Formula, Symmetry, Case, Theory, Remark, Result
GaSe, -, "sheet, bilayer, one layer rotated by 180°, Se directly above Ga", revPBE+D3(BJ), -, calculated lowest direct band-gap energy E_dir 1.673 eV
Sr2Ba2TeSe3, No. 99, "superlattice, 2/2 stacking", PBE, -, density 4.674 g cm⁻³; average nearest-neighbor distance ⟨dNN⟩ 3.225 Å; length of lattice vector a 6.623 Å; unit cell dimension c 13.19 Å; average distance between Ba and its 6 nearest neighbours 3.336 Å; average distance between Sr and its 6 nearest neighbours 3.278 Å
FeCoB2, Pmn21, -, TPSS, "doubtful: the average over energy may be far from the value at the Fermi level itself, and can even change the other way", degree of spin polarisation around EF -47.05 %
Zn2SSe, P-4m2, -, PBEsol, -, conduction-band effective mass 0.13 m₀
In2PSb, No. 160, -, revTPSS, -, N(E) within ~0.4 eV of EF 0.067 states/eV per atom
SnGe3S2Se2, No. 6, -, r2SCAN+rVV10, -, directional harmonic mean hole mass ⟨1/mh*⟩⁻¹ 0.395 m₀
Al2SeS, -, "sheet, 2L, parallel, top-layer Se over bottom-layer Al", HSE06, doubtful, electron affinity 3.88 eV
NiTc, No. 129, "superlattice, 2/2 stacking", PET-OMat-S (machine-learned potential), -, average volume per atom 12.6 Å³ per atom